Calculated properties

| Crystal | Space group | System | Functional | Remark | Result | measured |
|---|---|---|---|---|---|---|
| fcc nickel | Fm-3m, #225 | migration of the Ag_Ni–V_Ni pair | DFT-r2SCAN | - | migration barrier (in all three dimensions) 1.28 eV; top of the highest hop in which the guest moves 0.82 eV; activation energy of diffusion 2.54 eV; vacancy formation energy 1.52 eV; solute-vacancy binding energy (positive if they attract) 0.26 eV | Ni (Fm-3m): activation energy of diffusion 2.89 eV (for Ag, at 0.75-0.98 of melting point) |
| SiS2-type beryllium diiodide | - | fluorine replacing iodine | r2SCAN+rVV10 with HSE06 band edges | - | transition level above valence band (0/-2) 4.37 eV; transition level below conduction band (0/-2) 0.41 eV | - |
| (11-21) hexagonal ScRuP surface | P-62m, #189 | RuP termination above Sc | DFT-r2SCAN | - | work function 4.18 eV | - |
| monoclinic LiTlNd2Mo4O16 | C2/c, #15 | thallium vacancy | DD-RSH-CAM | further charges may be stable; 4f levels left out | transition level above valence band (0/-1) 0.99 eV; transition level below conduction band (0/-1) 3.76 eV | - |
| ferroelectric LiNbO3 | R3c | Li migration by the interstitial mechanism, charge: 1, path: the easiest | r2SCAN on a learned potential's paths | - | migration barrier 0.81 eV | - |
| (100) orthorhombic ordered Cd0.75Zn0.25O surface | Pmn2_1, #31 | O termination above 2 Cd, from the bulk band edges | DFT-r2SCAN | - | electron affinity 5.39 eV | - |
| Pd0.75Rh0.25Te | P6_3/mmc, #194 | statistically disordered mixed crystal | DFT-r2SCAN | - | volume 21.3 Å³ per atom | - |
| (110) tetragonal AgMn4O8 surface | I4/m, #87 | a half layer of Ag termination above O | DFT-r2SCAN | - | moment within spheres of topmost atoms (Mn) 2.99 μB | - |
| SnTe | Pnma | neutral Sn vacancy, Sn-rich | r2SCAN+rVV10 | - | formation energy 1.13 eV | - |
| titanite-type CaAlTaO5 | - | manganese replacing tantalum | r2SCAN with HSE06 band edges | - | unpaired electrons (charge -1) 3; unpaired electrons (charge -2) 4; unpaired electrons (charge -3) 5 | - |
| Heusler Co2FeGe | Fm-3m | (111) surface, ending in half a plane of Ge over Co | DFT-r2SCAN | - | outer atoms move out from slab middle (Ge) -0.14 Å | - |
| (0001) hexagonal pentatitanium trisilicide surface | - | 2 Ti termination above Ti3Si3 | DFT-r2SCAN | - | work function 2.85 eV | Ti5Si3 (P63/mcm): work function 3.71 eV |